Calculations on an In atom (bonded to 5 O and 1 H; to 6 O without the defect; 2.07 Å from the defect) at an O vacancy holding one H (charge +1; as H on metal; the missing O was bonded to 1 In and 3 Zn; nearest metals Zn at 1.8 Å, Zn at 2.0 Å, In at 2.2 Å, Zn at 2.6 Å and Ga at 3.3 Å) in a-InGaZnO4 with HSE06 on r2SCAN geometries (remark: such values missed their lab check, which had only other elements; a learned potential made the glass) yield a quadrupole coupling C_Q of ¹¹⁵In of 181 MHz.
Calculations on an In atom (bonded to 5 O; 3.65 Å from the defect) at interstitial H (charge +1; as a hydroxyl; nearest metals In at 2.7 Å, In at 2.7 Å, In at 2.8 Å, In at 3.0 Å and In at 3.1 Å) in amorphous In-Ga-Zn-O (In:Ga:Zn = 4:1:1) with LAK on r2SCAN geometries (remark: such values missed their lab check, which had only other elements; a learned potential made the glass; the structure isn't a minimum in HSE06; includes a lasting rearrangement of the glass) yield a quadrupole coupling C_Q of ¹¹⁵In of 209 MHz.